{"compound": "Ti2Pd3 intermetallic", "space_group": "Cmcm", "method": "linear response in r2SCAN", "electron-phonon coupling λ": 0.41}
{"compound": "ZnLi2SiO4", "space_group": "Pmn21", "method": "DFT (r2SCAN)", "bulk modulus [GPa]": 103}
{"compound": "NaLi2Ag2 intermetallic", "space_group": "P4/mmm", "system": "(211) facet", "method": "DFT (r2SCAN)", "surface energy [J/m2]": 0.49}
{"compound": "(210)-oriented ordered Mg0.2Cd0.8Se surface", "space_group": "I-4", "method": "r2SCAN+rVV10", "surface energy [J/m2]": 0.51}
{"compound": "CuAl5 intermetallic", "space_group": "P4/mmm", "method": "linear response in r2SCAN", "electron-phonon coupling λ": 0.39}
{"compound": "Sc6Se5 (scandium selenide)", "space_group": "P-3m1", "method": "DFT (r2SCAN)", "calculated band gap [eV]": 0.00}
{"compound": "Ag2SiS3", "space_group": "P21/c", "method": "r2SCAN, at 300 K with vibrations", "volume at 300 K with vibrations by r2SCAN [Å³ per atom]": 21.89}
{"compound": "Ti4In3 intermetallic", "space_group": "I4/mmm", "method": "DFT (r2SCAN)", "density [g/cm³]": 6.64, "energy above competing phases [meV/atom]": 7, "cohesive energy [eV/atom]": 3.94, "states at Fermi level [per eV per atom]": 0.42}
{"compound": "Pr2CuFeO6 (praseodymium copper iron oxide)", "space_group": "P21/c", "method": "r2SCAN+U", "remark": "without scattering by spins", "lattice thermal conductivity along a at 300 K by the Boltzmann equation in r2SCAN+U [W/(m K)]": 5.81, "lattice thermal conductivity along b at 300 K by the Boltzmann equation in r2SCAN+U [W/(m K)]": 4.40, "lattice thermal conductivity along c at 300 K by the Boltzmann equation in r2SCAN+U [W/(m K)]": 5.53, "lattice thermal conductivity in its best direction at 300 K by the Boltzmann equation in r2SCAN+U [W/(m K)]": 5.82, "mean lattice thermal conductivity with one isotope of each element at 300 K by the Boltzmann equation in r2SCAN+U [W/(m K)]": 5.18}
{"compound": "Hf2GeC", "space_group": "P63/mmc", "system": "(10-10) surface", "method": "DFT (r2SCAN)", "work function [eV]": 3.81}
{"compound": "Ta2NiSe7", "space_group": "C2/m", "system": "(100) surface, no spin", "method": "r2SCAN+rVV10", "surface energy [J/m2]": 0.20}
{"compound": "ErMnSi (erbium manganese silicide)", "space_group": "Pnma", "method": "r2SCAN, for the best-conducting or the mean polarisation", "remark": "above a zero of ε1 at 0.64 eV that is too damped to count", "energy of the lowest plasmon for the best-conducting or the mean polarisation [eV]": 16.25}